Y2O3(111) (bixbyite, hydroxylated, bridging OH: 3.1 nm⁻²), surface Y atom (bonded to 6 O, and to Cl of the adsorbate; 1.4 Å below the adsorbate-free surface's top heavy atom) beside the adsorbed product of the step O-H* + TiCl4 → O-TiCl3* + HCl, surface coverage 0.52 nm⁻² by r2SCAN+rVV10 (remark: the product may have lower forms) -> Y-O bond length (min) 2.23 Å, maximum bond distance r_max(Y–O) 2.58 Å, substrate–adsorbate bond distance d(Y–Cl) 2.98 Å